Calculated properties

With HISS, we obtain for Ru₂AgCu₃ (Amm2, No. 38) a calculated band gap of 0.00 eV.
Calculations on Mg₂CuInS₄ (I-42m, No. 121) with SCAN (remark: doubtful: it includes the strain energy of another functional's geometry) yield an energy of formation of -1.15 eV/atom.
With PBEsol, we obtain for Eu2STe (P4/mmm) (+2% uniaxial strain along [100]) a calculated band gap of 0.00 eV.
Calculations on CuZnHgBSe₄ (I-4, No. 82) (uniaxial strain ∥ [100]: -0.5%) with HSE06 yield a lattice constant c of 10.57 Å, a density of 6.466 g/cm³, a mean distance to the nearest neighbour of 2.242 Å, a shortest distance from Se to its first shell of neighbours of 2.073 Å and a longest distance from Se to its first shell of neighbours of 2.073 Å.